Calculations on an O atom (neighbours Zn at 2.04 Å (which has 4 O), In at 2.15 Å (5 O), In at 2.18 Å (5 O), In at 2.18 Å (3 O); 2.98 Å from the defect) at an O vacancy with one H 2.5 Å away (charge 0; as H on metal; the missing O was bonded to 3 In; the metals nearest to the vacant site are In at 2.1 Å, In at 2.1 Å, In at 2.2 Å, Zn at 2.9 Å and Ga at 3.5 Å) in InGaZnO₄ quenched into the amorphous state at 3 K ps⁻¹ with r2SCAN (remark: a learned potential made the glass; it may ionize in a larger cell; this form is never the stable one in HSE06) yield a s-channel spin population in the atom's projector augmented-wave sphere of 0.008 electrons and a p-orbital spin population in the atom's PAW sphere of 0.039 electrons.